Simulation summary

1. cubic Al2Y (Fd-3m), random distribution of Al on the Y sublattice, 18% of Y sites, equivalent to 5.9 per 100 total lattice sites: PBEsol smallest nearest-neighbour separation between yttrium atoms 3.31 Å, d_min(Y–Al) 3.06 Å, smallest nearest-neighbour separation between aluminum atoms 2.66 Å